Computed values

the reaction H2* + F* → HF* + H* on N/Ti-terminated TiN(100) by harmonic transition-state theory on r2SCAN+rVV10//rev-vdW-DF2 (remark: the same calculation in rev-vdW-DF2 missed its lab check on barriers; freeing the products takes more than this barrier; DFT didn't follow the whole path; a reactant or product has no intact minimum) → log10 of the forward rate coefficient in s⁻¹ per surface site at 200 °C, for unit coverages of the reactants -3.7, log10 of the forward rate coefficient in s⁻¹ per surface site at 300 °C, for unit coverages of the reactants -1.0, log10 of the forward rate coefficient in s⁻¹ per surface site at 400 °C, for unit coverages of the reactants 0.9
Pt(111) with 5.6 Cl per nm² on its terrace, etch step *PtCl2 + *Cl → PtCl3(g) (the Pt is an adatom, and takes Cl from the terrace), 1.07 nm² cell by rev-vdW-DF2//r2SCAN+rVV10 (remark: not checked against measurements; its electronic state is in doubt) → reaction energy with the adsorbed products as the final state -0.09 eV, ΔE_reaction (product adsorbed, most stable form found) -0.26 eV